Calculated properties

WS2:Ta ([Ta] = 10^20.6 cm⁻³, growth temperature 525 °C, anion share 0.6); VASP (PBEsol with hybrid band edges); log₁₀ of the free-hole density nh in cm⁻³ 20.60; acceptor depth 0.203 eV; supersaturation Δμ 0.315 eV
ZnTe-based alloy (CdTe fraction: 10%, dopant: P, doping level: 10^17.75/cm³, growth temp.: 700 °C, anion share: 0.2); our DFT code (r²SCAN); log₁₀ of the free-hole density nh in cm⁻³ 17.65; log10 of the solubility limit in cm⁻³ 20.04; supersaturation Δμ -0.916 eV
GaAs, doped with 10^18.5 cm⁻³ Be, grown at 900 °C with anion share 0.56; VASP (PBEsol with hybrid band edges); log₁₀ of the free-hole density nh in cm⁻³ 18.50; acceptor depth 0.0202 eV; log10 of the solubility limit in cm⁻³ 20.31; supersaturation Δμ -0.823 eV
niobium-doped MoSe2 with a dopant concentration of 10^18.5 cm⁻³, grown at 1100 °C with anion share 0.9 and a hydrogen partial pressure of 10^−2.5 bar; VASP (PBEsol with hybrid band edges); log₁₀ of the free-hole density nh in cm⁻³ 17.67; log10 of the compensating charge concentration in cm⁻³ 15.25; supersaturation Δμ -1.07 eV
GaP, doped with 10^19.3 cm⁻³ Zn, grown at 720 °C with anion share 0.9 and 10^−1 bar of hydrogen, annealed at 550 °C; our DFT code (r²SCAN); log₁₀ of the free-hole density nh in cm⁻³ 19.30; acceptor depth 0.0431 eV; log10 of the compensating charge concentration in cm⁻³ 16.52; supersaturation Δμ 0.0647 eV
SnS-based alloy (SnSe fraction: 50%, dopant: K, doping level: 10^18.5/cm³, growth temp.: 400 °C, anion share: 0.9); VASP (PBEsol with hybrid band edges); log₁₀ of the free-hole density nh in cm⁻³ 18.71; acceptor depth 0.00237 eV; log10 of the compensating charge concentration in cm⁻³ 12.05; supersaturation Δμ -0.166 eV
CdTe, doped with 10^16.9 cm⁻³ P, grown at 650 °C with anion share 1; VASP (PBEsol); log₁₀ of the free-hole density nh in cm⁻³ 17.54; acceptor depth 0.0498 eV; log10 of the compensating charge concentration in cm⁻³ 12.53; supersaturation Δμ 0.0376 eV
CuI:Na ([Na] = 10^19.25 cm⁻³, growth temperature 250 °C, anion share 0.6); VASP (PBEsol with hybrid band edges); log₁₀ of the free-hole density nh in cm⁻³ 18.59; acceptor depth 0.150 eV; log10 of the compensating charge concentration in cm⁻³ 17.28; log10 of the solubility limit in cm⁻³ 16.31; supersaturation Δμ 0.305 eV
beryllium-doped BAs with a dopant concentration of 10^18.78 cm⁻³, annealed at 700 °C after growth at 700 °C, an anion share of 0.5 and a hydrogen partial pressure of 10^−1 bar; our DFT code (r²SCAN); log₁₀ of the free-hole density nh in cm⁻³ 18.78; log10 of the solubility limit in cm⁻³ 19.00; supersaturation Δμ -0.0873 eV
700 °C-grown Ge with 10^20.02/cm³ Al doping; VASP (PBEsol with hybrid band edges); log₁₀ of the free-hole density nh in cm⁻³ 20.02; acceptor depth 0.00694 eV; log10 of the compensating charge concentration in cm⁻³ 13.24; log10 of the solubility limit in cm⁻³ 20.23; supersaturation Δμ -0.115 eV
magnesium-doped AlSb with a dopant concentration of 10^17.6 cm⁻³, annealed at 450 °C after growth at 450 °C, an anion share of 0.5 and a hydrogen partial pressure of 10^−1 bar; VASP (PBEsol); log₁₀ of the free-hole density nh in cm⁻³ 17.54; supersaturation Δμ -0.359 eV
aluminum-doped 4H-SiC with a doping concentration of 10^20.25 cm⁻³, annealed at 1200 °C after growth at 2000 °C, an anion share of 1 and a hydrogen pressure of 10^−1 bar; our DFT code (r²SCAN) (remark: hydrogen from H2 or its compound with the anion, whichever gives it the lower chemical potential); log₁₀ of the free-hole density nh in cm⁻³ 19.90; acceptor depth 0.160 eV; log10 of the compensating charge concentration in cm⁻³ 15.86; supersaturation Δμ -0.226 eV